r²SCAN+rVV10 predicts that a neutral cesium vacancy defect in cesium copper manganese chloride (Cs2CuMnCl6) (I4/mmm) (30-atom simulation cell) has a total magnetization of the cell of 11 μ_B and a largest atomic spin magnetic moment of 4.006 μ_B. r²SCAN+D3(BJ) predicts that niobium substituting for zirconium in Hf2 S2 Se4 Zr1 (P-3m1) (substitution level 1/4) (remark: doubtful) has a total magnetization of the cell of 1 μ_B and a largest atomic spin magnetic moment of 0.583 μ_B.